DFT results

Crystal  Space group  Case  Functional  Result
Fe1 Mn1 Ni3 Pd3  #47  uniaxially strained by +2.4% along [010]  r2SCAN+rVV10  net magnetic moment μ 1.3 Bohr magnetons per atom
Hf1 Se2 Sn1 Te2  -  freestanding sheet  PBE  mean distance to the closest neighbouring atom 2.757 Å; distance between the outermost atomic planes 3.422 Å; unit cell dimension a 3.870 Å; b-axis length 7.041 Å; average Sn-site bond length (6 nearest neighbors) 2.911 Å